Calculated properties

crystal	case	functional	remark	r(Sc···O) of the scissile bond in the transition structure [angstrom]	absolute value of the transition-state imaginary frequency, frozen slab [cm-1]	net Bader charge on the adsorbate in the activated complex [e]	zero-point energy correction to the forward activation energy [eV]
reaction Sc(acac)3* → Sc(acac)2* + acac* on Al/Sc-terminated Al3Sc(111) precovered with 4.9 CH3 per nm²	2.03 nm² cell, acac: acetylacetonate	rev-vdW-DF2	DFT didn't follow the whole path	2.73	90	-2.35	-0.01